DFT results

At the HSE06 on r2SCAN geometries level, an O atom (bonded to 3 In and 1 Zn at 1.96 to 2.35 Å) in InGaZnO4 in a low-density amorphous state at 5.24 g/cm³ (quenched, defect-free, sample ID 3) (remark: such values missed their lab check; a learned potential made the glass) shows a quadrupole coupling C_Q of ¹⁷O of 3.04 MHz.